r2SCAN+rVV10 run on orthorhombic LiC(011)/tetragonal CuGaS2(110) stack finished: interfacial work of separation = 0.951 J m⁻², shortest film–substrate distance = 1.92 angstrom, interface dipole Δ = -2.30 eV
r2SCAN with HSE06 band edges run on NbPd on amorphous ZrO2 (remark: a learned potential made the glass; doubtful) finished: Schottky barrier to the valence band = 3.84 eV
r2SCAN+rVV10 run on cubic NbC(100)/fcc Al(100) stack finished: interfacial work of separation = 1.63 J m⁻², shortest film–substrate distance = 2.23 angstrom, work function difference (NbC minus Al) = -0.644 eV
r2SCAN+rVV10 run on pyrite-type PdAs2(100)/cubic NaBr(100) stack (remark: this method failed a lab check: work of separation) finished: interfacial work of separation = 0.347 J m⁻²
r2SCAN+rVV10 with HSE06 band edges run on Fm-3m BaSe(100) on P212121 BaSiO3(001) finished: ΔEv (BaSe relative to BaSiO3) = 2.50 eV, ΔEc (BaSe relative to BaSiO3) = -1.29 eV
r2SCAN+rVV10 run on cubic HfN(100)/tetragonal BaS3(001) stack (remark: this method failed a lab check: work of separation) finished: interfacial work of separation = 2.87 J m⁻²
r2SCAN+rVV10 run on TaN(10-11) [P-62m]/TiSi2(111) [Fddd] stack finished: interfacial work of separation = 2.30 J m⁻², shortest film–substrate distance = 1.81 angstrom, work function difference (TaN minus TiSi2) = -0.513 eV
r2SCAN+rVV10 with HSE06 band edges run on MgI2 on ZrSeS finished: ΔEc (MgI2 relative to ZrSeS) = 2.37 eV
r2SCAN+rVV10 run on Fm-3m Au(111) on R-3 SbI3(0001) finished: shortest film–substrate distance = 3.18 angstrom, interface dipole Δ = 0.729 eV
r2SCAN+rVV10 run on cubic AlP(100)/cubic SrTiO3(100) stack, coincidence cell 3 finished: interfacial work of separation = 1.97 J m⁻², shortest film–substrate distance = 1.83 angstrom, interface dipole Δ = 1.34 eV
r2SCAN+rVV10 run on C49 ZrSi2(010)/tetragonal BaSrTi2O6(110) [perovskite (100)] stack finished: shortest film–substrate distance = 2.13 angstrom, interface dipole Δ = -0.668 eV
r2SCAN+rVV10 run on tetragonal WO3(001)/rock-salt CdO(100) stack finished: interfacial work of separation = 0.372 J m⁻², shortest film–substrate distance = 2.43 angstrom, interface dipole Δ = 1.73 eV
r2SCAN+rVV10 run on Fm-3m K2SnCl6(110) on P212121 Rb2S5(001) finished: interfacial work of separation = 0.162 J m⁻², shortest film–substrate distance = 3.18 angstrom, interface dipole Δ = 0.0746 eV
DFT (r2SCAN) run on (103)-oriented SrPd2Si2 surface (I4/mmm, no. 139) finished: work function Φ = 3.48 eV
HSE06 with r2SCAN's spin-orbit shift run on HfSSe/PtTe2 vdW heterojunction (remark: unreliable, as it has next to no gap) finished: computed band gap of PtTe2 = 0.646 eV, computed band gap of HfSSe = 1.41 eV
r2SCAN with HSE06 band edges run on Co3Hf on amorphous Al2O3 (remark: a learned potential made the glass; doubtful) finished: Schottky barrier to the valence band = 4.40 eV
r2SCAN+rVV10 with HSE06 band edges run on cubic GaP(100) on monoclinic Y2MoO6(100) finished: ΔEv (GaP relative to Y2MoO6) = 2.59 eV, ΔEc (GaP relative to Y2MoO6) = 1.48 eV
HSE06 + spin-orbit coupling run on junction between Ge and Al0.1875Ga0.8125As0.1875P0.375Sb0.4375, strained to GaAs (110) finished: ΔEv (Ge relative to Al0.1875Ga0.8125As0.1875P0.375Sb0.4375) = 0.280 eV, computed band gap of Ge = 0.711 eV
r2SCAN+rVV10 run on Pm-3m SrMg(110) on Fm-3m BaS(100) (remark: this method failed a lab check: work of separation) finished: interfacial work of separation = 0.508 J m⁻²
a dielectric-dependent hybrid + spin-orbit coupling run on β-Al0.75Ga1.25O3/β-AlIn0.25Ga0.75O3 on β-Ga2O3(−201) finished: ΔEc (β-AlIn0.25Ga0.75O3 relative to β-Al0.75Ga1.25O3) = 0.0738 eV, computed band gap of β-Al0.75Ga1.25O3 = 5.73 eV, computed band gap of β-AlIn0.25Ga0.75O3 = 5.75 eV
r2SCAN+rVV10 run on P4mm BaTiO3(100) on I4/mcm AgAuF4(100) finished: shortest film–substrate distance = 2.13 angstrom
r2SCAN with HSE06 band edges run on MoSi2 in contact with GaAs(110) (remark: this method failed a lab check: a barrier's change between two contacts on one III–V crystal; this method failed a lab check: a barrier's change between two nitrides or other such compounds on Si or Ge) finished: Schottky barrier to the conduction band = 0.559 eV, Schottky barrier to the valence band = 0.667 eV
DFT (r2SCAN) run on Np4Ru7Sb6 (Im-3m, no. 229) finished: net spin moment = 0.85 μB/atom
r2SCAN+rVV10 run on orthorhombic Sr3As4(010)/cubic Si(111) stack, coincidence cell 3 finished: shortest film–substrate distance = 2.37 angstrom
r2SCAN+rVV10 with HSE06 band edges run on cubic La2Hf2O7(110) contacted by L21 Co2FeAl(110) (remark: this method failed a lab check: a barrier's change between two metals on one substrate) finished: Schottky barrier to the conduction band = 2.61 eV, Schottky barrier to the valence band = 3.29 eV
r2SCAN+rVV10 run on fcc Al(100)/cubic Lu2O3(110) stack (remark: this method failed a lab check: work of separation) finished: interfacial work of separation = 1.21 J m⁻²
r2SCAN+rVV10 with HSE06 band edges run on rhombohedral Ga2O3(0001) on cubic GeTe(111) finished: ΔEv (Ga2O3 relative to GeTe) = -4.02 eV, ΔEc (Ga2O3 relative to GeTe) = 0.333 eV
r2SCAN+rVV10 with HSE06 band edges run on Fddd Ag2SO4(001) on P63/mmc WSe2(0001) finished: ΔEv (Ag2SO4 relative to WSe2) = -1.38 eV, ΔEc (Ag2SO4 relative to WSe2) = 0.365 eV
DFT (r2SCAN) run on Ta0.7Sc0.3O2.2 gate dielectric on 4H-SiC (remark: a learned potential made the glass) finished: gate dielectric density = 6.11 g cm⁻³, high-frequency dielectric constant of the insulator = 3.79
r2SCAN+rVV10 with HSE06 band edges run on orthorhombic InS(010) contacted by CsCl-type TmTl(111) (remark: this method failed a lab check: a barrier's change between two metals on one substrate; 4f levels left out) finished: Schottky barrier to the conduction band = 1.26 eV, Schottky barrier to the valence band = 0.632 eV
r2SCAN+rVV10 run on I4mm BaSrTi2O6(100) [perovskite (110)] on Pm-3m SrTiO3(110), fit 2 finished: interfacial work of separation = 2.96 J m⁻², shortest film–substrate distance = 1.99 angstrom, interface dipole Δ = -0.157 eV
r2SCAN+rVV10 run on fcc Au(100)/hexagonal BaNiO3(10-10) stack (remark: this method failed a lab check: work of separation) finished: interfacial work of separation = 0.566 J m⁻²